Simulation summary

At the PBE level, the (010) surface of SnSiO4 (Cmmm) (16.1 Å film) (remark: doubtful: it includes the strain energy of another functional's geometry) shows a surface formation energy of 1.10 J/m2.

At the EAM (force field) level, CuAl4 (C2/m) shows an atomic volume of 14.4 Å³/atom.

At the PBEsol level, a neutral Te vacancy (next to 2 Mg and 2 Zn) in MgCdZn2Te4 (P-4m2) (32-atom cell, from the pure elements) (remark: doubtful: it includes the strain energy of another functional's geometry) shows a ΔE_f of 3.36 eV.

According to AM05, Ni2InSb (No. 31) (remark: doubtful: it includes the strain energy of another functional's geometry) has a heat of formation of -0.09 eV atom⁻¹.